Calculated properties

With harmonic transition-state theory on rev-vdW-DF2, we obtain for the reaction Sc(cyclo[C(CH2)CHCHCHCH])(MeCp)* → Sc(MeCp)* + cyclo[C(CH2)CHCHCHCH]* on Al/Sc-terminated Al3Sc(111) (remark: this method missed its lab check on barriers; DFT didn't follow the whole path) a log10 of the forward rate constant in s⁻¹ (200 °C) of 5.9, a log10 of the forward rate constant in s⁻¹ (300 °C) of 7.1, a log10 of the forward rate constant in s⁻¹ (400 °C) of 8.0 and a log10 of the backward rate constant in s⁻¹ (300 °C, per site at unit coverages) of 5.8.
Calculations on the reaction Mo(CH2CHCH)Cp(CO)2* → MoCp(CO)2* + CH2CHCH* on Mo(110) with harmonic transition-state theory on optB88-vdW//rev-vdW-DF2 (remark: the same calculation in rev-vdW-DF2 missed its lab check on barriers) yield a log10 of the forward rate constant in s⁻¹ (200 °C) of 8.9, a log10 of the forward rate constant in s⁻¹ (300 °C) of 9.7, a log10 of the forward rate constant in s⁻¹ (400 °C) of 10.3 and a log10 of the backward rate constant in s⁻¹ (300 °C, per site at unit coverages) of 4.1.
With harmonic transition-state theory on RPBE//rev-vdW-DF2, we obtain for the elementary step CH$_3$NH* + * → CH$_2$NH* + H* on Al$_3$Ta(110) with Al termination a log10 of the forward rate constant in s⁻¹ (200 °C) of -8.5, a log10 of the forward rate constant in s⁻¹ (300 °C) of -4.9, a log10 of the forward rate constant in s⁻¹ (400 °C) of -2.3 and a log10 of the backward rate constant in s⁻¹ (300 °C, per site at unit coverages) of 7.4.
With harmonic transition-state theory on r2SCAN+rVV10//rev-vdW-DF2, we obtain for Ni(111): cyclo[C(CHCH$_2$)CHCHCHCH]* → cyclo[C(CHCH)CHCHCHCH]* + H* (remark: the same calculation in rev-vdW-DF2 missed its lab check on barriers) a log10 of the forward rate constant in s⁻¹ (200 °C) of 7.2, a log10 of the forward rate constant in s⁻¹ (300 °C) of 8.2, a log10 of the forward rate constant in s⁻¹ (400 °C) of 8.9 and a log10 of the backward rate constant in s⁻¹ (300 °C, per site at unit coverages) of 7.3.